First-principles data

Formula & Symmetry & Functional & Result \\
\hline
orthorhombic Ge2Si7C & Imm2 & PBEsol & arithmetic mean of the Voigt and Reuss shear moduli 59.93 GPa; modulus of elasticity (Hill average) 149.6 GPa; Poisson's ratio (Voigt–Reuss–Hill average) 0.248; Vickers hardness (empirical model) 9.050 GPa \\
tetragonal Bi2Ni2ZrMg & I-42d & PET-OMat-S (machine-learned potential) & arithmetic mean of the Voigt and Reuss shear moduli 50.99 GPa; modulus of elasticity (Hill average) 128.4 GPa; elastic stiffness coefficient c11 166.5 GPa; elastic stiffness coefficient c12 52.96 GPa; elastic stiffness coefficient c13 49.88 GPa; elastic stiffness coefficient c33 162.2 GPa \\
monoclinic AlGa2AsSe3 & Cm & PET-OMAD-S (machine-learned potential) & arithmetic mean of the Voigt and Reuss shear moduli 23.95 GPa; modulus of elasticity (Hill average) 59.28 GPa; Poisson's ratio (Voigt–Reuss–Hill average) 0.237; longitudinal sound velocity vl (polycrystalline) 3.841 km/s; isotropic aggregate VS 2.254 km/s; elastic-constant Debye temperature TD 257.7 K \\
monoclinic Al5Ni4Co & C2/m & PET-OMat-S (machine-learned potential) & arithmetic mean of the Voigt and Reuss shear moduli 71.72 GPa; modulus of elasticity (Hill average) 187.1 GPa; Poisson's ratio (Voigt–Reuss–Hill average) 0.304; longitudinal sound velocity vl (polycrystalline) 6.542 km/s; isotropic aggregate VS 3.471 km/s; elastic-constant Debye temperature TD 505.1 K \\
tetragonal Co5NbTi4 & P4/mmm & PET-OMat-S (machine-learned potential) & arithmetic mean of the Voigt and Reuss shear moduli 55.00 GPa; modulus of elasticity (Hill average) 148.0 GPa; elastic stiffness coefficient c11 214.4 GPa; elastic stiffness coefficient c12 113.8 GPa; elastic stiffness coefficient c13 138.4 GPa; elastic stiffness coefficient c33 232.2 GPa \\
tetragonal WMoCo10Si8 & I4/mmm & MACE-MPA-0 (machine-learned potential) & arithmetic mean of the Voigt and Reuss shear moduli 96.75 GPa; modulus of elasticity (Hill average) 257.9 GPa; highest Γ-point phonon frequency of the simulation cell 421.8 1/cm; energy relative to the composition-weighted average of Co5WSi4 and Co5MoSi4 in their P4/mmm forms -2.136 meV per atom; Poisson's ratio (Voigt–Reuss–Hill average) 0.333; longitudinal sound velocity vl (polycrystalline) 6.817 km/s \\
tetragonal Sn4AgSe5 & I4/m & PET-OMAD-S (machine-learned potential) & arithmetic mean of the Voigt and Reuss shear moduli 18.46 GPa; modulus of elasticity (Hill average) 49.77 GPa; elastic stiffness coefficient c11 96.20 GPa; elastic stiffness coefficient c12 40.48 GPa; elastic stiffness coefficient c13 24.49 GPa; elastic stiffness coefficient c33 118.6 GPa \\
tetragonal WTa3HfC5 & I4mm & PET-OMat-S (machine-learned potential) & arithmetic mean of the Voigt and Reuss shear moduli 180.9 GPa; modulus of elasticity (Hill average) 452.4 GPa; elastic stiffness coefficient c11 540.6 GPa; elastic stiffness coefficient c12 232.7 GPa; elastic stiffness coefficient c13 129.9 GPa; elastic stiffness coefficient c33 656.4 GPa \\
monoclinic Sn2Ag2SiGe3Te8 & C2/m & SevenNet-l3i5 (machine-learned potential) & arithmetic mean of the Voigt and Reuss shear moduli 23.48 GPa; modulus of elasticity (Hill average) 60.16 GPa; highest Γ-point phonon frequency of the simulation cell 168.5 1/cm; energy relative to the composition-weighted average of AgSnGe2Te4 and AgSnSi2Te4 in their P2/m forms -2.432 meV per atom; Poisson's ratio (Voigt–Reuss–Hill average) 0.281; longitudinal sound velocity vl (polycrystalline) 3.455 km/s \\
Pt2AuAg3 & P-3m1 & EAM (force field) & arithmetic mean of the Voigt and Reuss shear moduli 42.15 GPa; modulus of elasticity (Hill average) 115.5 GPa; elastic stiffness coefficient c11 257.2 GPa; elastic stiffness coefficient c12 143.8 GPa; elastic stiffness coefficient c13 102.7 GPa; elastic stiffness coefficient c33 174.1 GPa \\
monoclinic IrCuS2 & P21/m & PET-OMat-S (machine-learned potential) & arithmetic mean of the Voigt and Reuss shear moduli 32.03 GPa; modulus of elasticity (Hill average) 86.53 GPa; Poisson's ratio (Voigt–Reuss–Hill average) 0.351; longitudinal sound velocity vl (polycrystalline) 4.427 km/s; isotropic aggregate VS 2.123 km/s; elastic-constant Debye temperature TD 267.8 K \\
orthorhombic ZnBaSe2 & Pnma & PET-MAD-S 1.6 (machine-learned potential) & arithmetic mean of the Voigt and Reuss shear moduli 18.89 GPa; modulus of elasticity (Hill average) 48.77 GPa; Poisson's ratio (Voigt–Reuss–Hill average) 0.291; longitudinal sound velocity vl (polycrystalline) 3.545 km/s; isotropic aggregate VS 1.925 km/s; elastic-constant Debye temperature TD 207.2 K \\
orthorhombic KFr3Cl4 & Cmmm & HSE06 & arithmetic mean of the Voigt and Reuss shear moduli 6.32 GPa; modulus of elasticity (Hill average) 16.35 GPa; Poisson's ratio (Voigt–Reuss–Hill average) 0.293; longitudinal sound velocity vl (polycrystalline) 2.291 km/s; isotropic aggregate VS 1.239 km/s; elastic-constant Debye temperature TD 117.7 K \\
orthorhombic In6OsFe & Pmn21 & PET-OMat-S (machine-learned potential) & arithmetic mean of the Voigt and Reuss shear moduli 45.10 GPa; modulus of elasticity (Hill average) 113.0 GPa; highest Γ-point phonon frequency of the simulation cell 246.5 1/cm; energy relative to the composition-weighted average of OsIn3 and FeIn3 in their P42/mnm forms 1.058 meV per atom; Poisson's ratio (Voigt–Reuss–Hill average) 0.253; longitudinal sound velocity vl (polycrystalline) 3.963 km/s \\
rhombohedral ZrAg3NaSeS3 & R3m & MACE-MPA-0 (machine-learned potential) & arithmetic mean of the Voigt and Reuss shear moduli 12.60 GPa; modulus of elasticity (Hill average) 33.37 GPa; highest Γ-point phonon frequency of the simulation cell 342.9 1/cm; energy relative to the composition-weighted average of NaAg3ZrSe4 and NaAg3ZrS4 in their P-43m forms -0.673 meV per atom; Poisson's ratio (Voigt–Reuss–Hill average) 0.325; longitudinal sound velocity vl (polycrystalline) 3.382 km/s \\
Co6Ni5 & P-1 & MACE-MPA-0 (machine-learned potential) & arithmetic mean of the Voigt and Reuss shear moduli 114.3 GPa; modulus of elasticity (Hill average) 291.9 GPa; highest Γ-point phonon frequency of the simulation cell 250.7 1/cm; Poisson's ratio (Voigt–Reuss–Hill average) 0.277; longitudinal sound velocity vl (polycrystalline) 6.449 km/s; isotropic aggregate VS 3.580 km/s \\
triclinic V2HgCdO6 & P1 & PET-MAD-S 1.6+D3(BJ) (machine-learned potential) & arithmetic mean of the Voigt and Reuss shear moduli 14.65 GPa; modulus of elasticity (Hill average) 40.31 GPa; highest Γ-point phonon frequency of the simulation cell 970.4 1/cm; Poisson's ratio (Voigt–Reuss–Hill average) 0.376; longitudinal sound velocity vl (polycrystalline) 3.582 km/s; isotropic aggregate VS 1.597 km/s \\
hexagonal PbBa2Br3I3 & P-62m & PET-OMat-S+D3(BJ) (machine-learned potential) & arithmetic mean of the Voigt and Reuss shear moduli 14.95 GPa; modulus of elasticity (Hill average) 38.63 GPa; elastic stiffness coefficient c11 50.39 GPa; elastic stiffness coefficient c12 21.90 GPa; elastic stiffness coefficient c13 23.05 GPa; elastic stiffness coefficient c33 42.04 GPa \\
monoclinic Ga2Sc4Ge3O15 & Cc & MACE-MPA-0 (machine-learned potential) & arithmetic mean of the Voigt and Reuss shear moduli 58.83 GPa; modulus of elasticity (Hill average) 154.2 GPa; highest Γ-point phonon frequency of the simulation cell 793.5 1/cm; energy relative to the composition-weighted average of Sc2GeO5 and Ga2GeO5 in their C2/c forms 15.07 meV per atom; Poisson's ratio (Voigt–Reuss–Hill average) 0.311; longitudinal sound velocity vl (polycrystalline) 7.071 km/s \\
monoclinic Sn2Sr4SbP3 & Cm & PET-OMat-S (machine-learned potential) & arithmetic mean of the Voigt and Reuss shear moduli 13.24 GPa; modulus of elasticity (Hill average) 35.44 GPa; highest Γ-point phonon frequency of the simulation cell 288.8 1/cm; energy relative to the composition-weighted average of Sr2SnSb2 and Sr2SnP2 in their Cmc21 forms 12.01 meV per atom; Poisson's ratio (Voigt–Reuss–Hill average) 0.339; longitudinal sound velocity vl (polycrystalline) 3.490 km/s \\
cubic InCuRhNb & F-43m & PET-OMat-S (machine-learned potential) & arithmetic mean of the Voigt and Reuss shear moduli 34.90 GPa; modulus of elasticity (Hill average) 97.73 GPa; elastic stiffness coefficient c11 178.1 GPa; elastic stiffness coefficient c12 155.6 GPa; elastic stiffness coefficient c44 70.98 GPa; Poisson's ratio (Voigt–Reuss–Hill average) 0.400 \\
monoclinic AuCuPd7 & Cm & EAM (force field) & arithmetic mean of the Voigt and Reuss shear moduli 45.93 GPa; modulus of elasticity (Hill average) 127.1 GPa; highest Γ-point phonon frequency of the simulation cell 194.9 1/cm; energy relative to the composition-weighted average of Pd7Cu2 and Pd7Au2 in their C2/m forms -7.814 meV per atom; Poisson's ratio (Voigt–Reuss–Hill average) 0.384; longitudinal sound velocity vl (polycrystalline) 4.389 km/s \\
monoclinic Ga3InZn4Mg2O12 & Pm & MACE-MPA-0+D3(BJ) (machine-learned potential) & arithmetic mean of the Voigt and Reuss shear moduli 40.39 GPa; modulus of elasticity (Hill average) 110.9 GPa; highest Γ-point phonon frequency of the simulation cell 786.9 1/cm; energy relative to the composition-weighted average of MgZn2In2O6 and MgZn2Ga2O6 in their R3m forms 41.53 meV per atom; Poisson's ratio (Voigt–Reuss–Hill average) 0.373; longitudinal sound velocity vl (polycrystalline) 6.134 km/s \\
monoclinic Ge2PtSe2Te2 & C2/m & rVV10 & arithmetic mean of the Voigt and Reuss shear moduli 20.32 GPa; modulus of elasticity (Hill average) 51.22 GPa; Poisson's ratio (Voigt–Reuss–Hill average) 0.260 \\